Formula	Case	Theory	Adsorption-induced dipole moment per cell, positive if its positive end points away from the surface [e Å]	Δφ on adsorption [eV]	ZPVE contribution to the adsorption energy [eV]	Entropy of adsorption in the harmonic approximation at 250 °C and 1 bar [J/(mol K)]
clean Cu(111)	dimethylbis(methylcyclopentadienyl)hafnium adsorbed, 1.48 nm² periodic slab model	r2SCAN+rVV10	0.90	-1.10	-0.05	-175